beta-dipotassium chromate
functional: r2SCAN meta-GGA
wavenumber ν̃ of the most intense IR line: 921 cm^-1
I_IR of the strongest band: 702 km/mol
total intensity of the IR-active modes: 2497 km/mol
highest polar LO phonon frequency: 991 cm^-1

HfNiTeO6 (P-31c, trigonal)
functional: r²SCAN+U and HSE06
wavenumber ν̃ of the most intense IR line: 471 cm^-1
I_IR of the strongest band: 2658 km/mol
total intensity of the IR-active modes: 6723 km/mol
highest polar LO phonon frequency: 725 cm^-1

α-dimagnesium tricarbide
functional: r2SCAN meta-GGA
wavenumber ν̃ of the most intense IR line: 1753 cm^-1
I_IR of the strongest band: 3019 km/mol
total intensity of the IR-active modes: 6687 km/mol
highest polar LO phonon frequency: 1853 cm^-1

MnCa4F10 (R-3m, rhombohedral)
functional: r²SCAN+U and HSE06
wavenumber ν̃ of the most intense IR line: 273 cm^-1
I_IR of the strongest band: 1726 km/mol
total intensity of the IR-active modes: 4078 km/mol
highest polar LO phonon frequency: 480 cm^-1

HgMgSe2 (I-42d, tetragonal)
functional: r²SCAN+rVV10 and r²SCAN
wavenumber ν̃ of the most intense IR line: 283 cm^-1
I_IR of the strongest band: 299 km/mol
total intensity of the IR-active modes: 944 km/mol
highest polar LO phonon frequency: 314 cm^-1

Ga2Te2Se (Cc, monoclinic)
functional: r²SCAN+rVV10 and r²SCAN
wavenumber ν̃ of the most intense IR line: 221 cm^-1
I_IR of the strongest band: 127 km/mol
total intensity of the IR-active modes: 882 km/mol
highest polar LO phonon frequency: 258 cm^-1

IrPdSrO6 (P-31c, trigonal)
functional: r²SCAN and HSE06
wavenumber ν̃ of the most intense IR line: 504 cm^-1
I_IR of the strongest band: 5097 km/mol
total intensity of the IR-active modes: 8099 km/mol
highest polar LO phonon frequency: 678 cm^-1

Hf3N4 (R-3m)
functional: r2SCAN meta-GGA
wavenumber ν̃ of the most intense IR line: 199 cm^-1
I_IR of the strongest band: 6703 km/mol
total intensity of the IR-active modes: 13958 km/mol
highest polar LO phonon frequency: 785 cm^-1

AlZn2AgO4 (I-42m, tetragonal)
functional: r2SCAN meta-GGA
wavenumber ν̃ of the most intense IR line: 466 cm^-1
I_IR of the strongest band: 1295 km/mol
total intensity of the IR-active modes: 4223 km/mol
highest polar LO phonon frequency: 795 cm^-1

Rb3PtH5 (P4/mbm)
functional: r2SCAN meta-GGA
wavenumber ν̃ of the most intense IR line: 1678 cm^-1
I_IR of the strongest band: 2453 km/mol
total intensity of the IR-active modes: 8151 km/mol
highest polar LO phonon frequency: 1746 cm^-1

silver tetrafluoroaurate (I4/mcm, tetragonal)
functional: r2SCAN meta-GGA
wavenumber ν̃ of the most intense IR line: 544 cm^-1
I_IR of the strongest band: 389 km/mol
total intensity of the IR-active modes: 885 km/mol
highest polar LO phonon frequency: 592 cm^-1

LaBa2SbO6 (C2/m, monoclinic)
functional: r2SCAN meta-GGA
wavenumber ν̃ of the most intense IR line: 574 cm^-1
I_IR of the strongest band: 1126 km/mol
total intensity of the IR-active modes: 8545 km/mol
highest polar LO phonon frequency: 683 cm^-1

half-Heusler RhThSb
functional: r²SCAN+rVV10 and r²SCAN
wavenumber ν̃ of the most intense IR line: 121 cm^-1
I_IR of the strongest band: 382 km/mol
total intensity of the IR-active modes: 522 km/mol
highest polar LO phonon frequency: 162 cm^-1

SnGeSe2 (Pmc21, orthorhombic)
functional: r²SCAN+rVV10 and r²SCAN
wavenumber ν̃ of the most intense IR line: 140 cm^-1
I_IR of the strongest band: 505 km/mol
total intensity of the IR-active modes: 1408 km/mol
highest polar LO phonon frequency: 222 cm^-1

La2O2(O2) (C2/m)
functional: r2SCAN meta-GGA
wavenumber ν̃ of the most intense IR line: 239 cm^-1
I_IR of the strongest band: 1170 km/mol
total intensity of the IR-active modes: 4074 km/mol
highest polar LO phonon frequency: 531 cm^-1

MoLuO4 (C2/c, monoclinic)
functional: PBEsol+U
wavenumber ν̃ of the most intense IR line: 653 cm^-1
I_IR of the strongest band: 1476 km/mol
total intensity of the IR-active modes: 6787 km/mol
highest polar LO phonon frequency: 818 cm^-1